{"compound": "AgTeS2", "space_group": "Pmn21, No. 31", "method": "HSE06 hybrid DFT", "computed Eg [eV]": 0.00}
{"compound": "zinc-blende Si0.5Sn0.5", "system": "(111) biaxial strain, ε = -0.75%", "method": "GW (G0W0 from r2SCAN)", "computed minimum direct band gap [eV]": 1.453}